Calculations on SnAu [P-6m2] (keeping the AuAl lattice) with LDA yield a density of states within about 0.2 eV of the Fermi level of 0.445 states/eV per atom.

With LDA, we obtain for Ti₂NbCN₂ [Amm2] a density of states within about 0.2 eV of the Fermi level of 0.706 states/eV per atom.

With PBEsol, we obtain for Sn₂AlYMg [P3m1] (keeping the MgYAlGe₂ lattice) a density of states within about 0.2 eV of the Fermi level of 0.195 states/eV per atom.

With BEEF-vdW, we obtain for L11 PdPt a density of states within about 0.2 eV of the Fermi level of 2.074 states/eV per atom and a mean Fermi velocity of 3.138 10⁵ m/s.

Calculations on Ru₂BaC₂ [I4/mmm] (keeping the BaFe₂C₂ lattice) with r2SCAN yield a density of states within about 0.2 eV of the Fermi level of 0.670 states/eV per atom.

With PBEsol, we obtain for NbRuMo2 [P4/mmm] a density of states within about 0.2 eV of the Fermi level of 1.067 states/eV per atom, a mean Fermi velocity of 3.785 10⁵ m/s, a shear modulus (Hill average) of 93.16 GPa, a Young's modulus (Hill average) of 250.1 GPa, an elastic constant C11 of 382.6 GPa and an elastic constant C12 of 197.5 GPa.

With PBEsol, we obtain for AlIr₂ZrY [I-4m2] (-2.4% [001] uniaxial strain) a density of states within about 0.2 eV of the Fermi level of 0.780 states/eV per atom and a uniaxial stress, positive in tension of -3.479 GPa.

Calculations on AuPdCaP₂ [I-4m2] with SG4 yield a density of states within about 0.2 eV of the Fermi level of 0.243 states/eV per atom.

With LDA, we obtain for AlCu [Pnma] (remark: doubtful) a density of states within about 0.2 eV of the Fermi level of 0.274 states/eV per atom.

Calculations on hexagonal niobium disilicide with rVV10 yield a density of states within about 0.2 eV of the Fermi level of 0.387 states/eV per atom.

Calculations on AgAuSn8 [C222] with r2SCAN yield a density of states within about 0.2 eV of the Fermi level of 0.428 states/eV per atom.

With r2SCAN, we obtain for GaCdPdBa [R3m] (+2% [0001] uniaxial strain) a density of states within about 0.2 eV of the Fermi level of 0.565 states/eV per atom, a mean Fermi velocity of 5.218 10⁵ m/s, an energy relative to the unstrained cell of 0.921 meV/atom and a uniaxial stress, positive in tension of 0.665 GPa.